According to r2SCAN+U, Sr$_{4}$Fe$_{4}$O$_{11}$ (C2/m, #12) has a formation energy from the elements of -2.31 eV/atom.

At the r2SCAN+rVV10 level, CsOsTeO$_{6}$ (Imma, #74) shows a formation energy from the elements of -1.40 eV/atom.

According to r²SCAN, Y2CuGa (Amm2) has a magnetization M of 0.09 μB/atom.

According to r²SCAN, Cs$_{3}$Fe$_{2}$S$_{4}$ (P2/m, #10) has an atomic volume of 31.5 Å3/atom.

According to HSE06, NaCl-type RaO has a calculated smallest direct gap of 3.07 eV.

According to r2SCAN+U, MgTiF$_{6}$ (R$\bar{3}$, #148) has a magnetization M of 0.00 μB/atom.

According to r2SCAN+rVV10, MgAl$_{2}$Te$_{2}$Cl$_{2}$ (P3m1, #156) has a density of 3.46 g/cm^3 and an E$_{coh}$ of 3.58 eV/atom.

According to r2SCAN+U, MnFeO3 (Cc) has an E$_{hull}$ (compound itself excluded from the hull) of 32 meV atom⁻¹.